Simulation summary

DFT (PBEsol) predicts that Cu3As [I-43d] has a shear modulus of 42 GPa and a Young's modulus of 113 GPa.
DFT (PBEsol) gives Hf2Si(1 0 1) surface [I4/mcm] a surface energy of 2.39 J/m².
r2SCAN+rVV10 predicts that ZrLa3Sb5 [P63/mcm] has an energy of the cheapest swap of two unlike atoms of 2.67 eV.
DFT (r2SCAN) predicts that mu-Nb6Co7 [R-3m] has a bulk modulus of 201 GPa.
DFT (r2SCAN) predicts that Ag2BaSiTe4(0 1 0) surface [I222] (remark: on (010), C next to Ag and Ba, H to Ag and Te) has a barrier to splitting adsorbed CH4 in r2SCAN of 2.69 eV, a barrier to splitting gaseous CH4 in r2SCAN of 2.537 eV, an energy of CH4's fragments side by side in r2SCAN of 2.46 eV and a transition-state energy for splitting CH4 in r2SCAN of 2.54 eV.
hybrid DFT (HSE06) gives Ga2CaAs2O7 [R32] a calculated band gap of 5.28 eV.
DFT (r2SCAN) gives the (210) surface of V6PdGa [Pm-3] a surface energy of 2.32 J/m².
r2SCAN+rVV10 gives PbBaSi2O6 [P21] a shear modulus of 27 GPa and a Young's modulus of 68 GPa.
the study of a defect (r2SCAN+rVV10, against HSE06's band edges) predicts that the Ag_i defect in GaCdSbTe [R3m] has a defect's formation energy in mid-gap, under the growth that favours it of 0.93 eV and an interstitial's formation energy in mid-gap, from its element of 0.93 eV.
optB86b-vdW predicts that SnSb4Te7 [P-3m1] has a volume of 32.5 Å³ per atom.
DFT (r2SCAN) predicts that Sc4BiTe3 [I4/mmm] has a magnetic moment of 0.00 μB per atom.
HSEsol gives BeB2C2 [Pmmn] a formation energy of -0.13 eV per atom.